First-principles data

At the HSE06 hybrid DFT level, Na5Pr4Ge4O16F [I-4] (remark: 4f levels left out) shows a computed least direct gap of 5.57 eV.

According to r2SCAN+rVV10, SrTiSb2 [R-3m] has a computed band gap of 0.00 eV.

At the r2SCAN shifted to the HSE06 gap level, MnFe3Te4 [Cm] shows a refractive index at long wavelengths of 3.06, an electronic permittivity of 9.37, a refractive index at 589 nm of 3.47, a birefringence at long wavelengths of 0.077, a birefringence at 589 nm of 0.922 and an onset of direct absorption at 1 per μm of 1.55 eV.

According to r2SCAN+rVV10, Cs3Ag2CaBr9 [P-3m1] has a permittivity at 633 nm (ε1) of 0.29 and a permittivity at 633 nm (ε2) of 3.2.